Calculations on tetragonal Pt₄Ni₃W (space group No. 139) with r²SCAN yield a volume of 13.7 Å³/atom.
Calculations on orthorhombic IrRuMg₄La₂ (space group No. 38) with r²SCAN yield a unscreened plasma energy of free electrons of 2.85 eV, a least unscreened plasma energy over polarisations of 2.18 eV, a lowest plasmon of 11.69 eV, a plasmonic quality −ε1/ε2 at 633 nm of 0.01, a sunlight absorbed by an opaque piece of 43 % and a daylight through a 10 nm film of 27 %.
Calculations on La2RuIr3Ge4 (space group P-4m2) with r²SCAN yield a unscreened plasma energy of free electrons of 3.72 eV, a least unscreened plasma energy over polarisations of 1.72 eV, a lowest plasmon of 16.22 eV, a sunlight absorbed by an opaque piece of 45 %, a daylight through a 10 nm film of 26 % and a width of hyperbolic range of 0.08 eV.
With r²SCAN, we obtain for hexagonal AlZnZr (space group No. 194) a reflectance (450 nm) of 42 %, a reflectance (550 nm) of 47 %, a reflectance (633 nm) of 50 % and a reflectance (650 nm) of 51 %.
Calculations on monoclinic K₅H₃Br₂ (space group No. 12) with HSE06 yield a computed band gap of 4.49 eV.
Calculations on triclinic NaMo₂O₁₃P₃ (space group No. 2) with r²SCAN+U yield a field gradient Vzz (Na) of 0.74 ×10²¹ V/m², a field gradient's asymmetry (Na) of 0.90, a quadrupole coupling size (Na) of 1.85 MHz and a highest NQR line (Na) of 1.04 MHz.
With r²SCAN+rVV10, we obtain for monoclinic CeSe₂S (space group No. 11) a hole density of states mass of 6.9 m_e, an effective density of valence states at 300 K of 4.5e+20 per cm³ and a distance to the next valence band of 0.00 eV.
With r²SCAN, we obtain for monoclinic Pd₄BaGe (space group No. 12) a field gradient Vzz (Ba) of -5.37 ×10²¹ V/m², a field gradient's asymmetry (Ba) of 0.72, a quadrupole coupling size (Ba) of 30.6 MHz, a highest NQR line (Ba) of 16.6 MHz, a field gradient Vzz (Ge) of 4.62 ×10²¹ V/m² and a field gradient's asymmetry (Ge) of 0.86.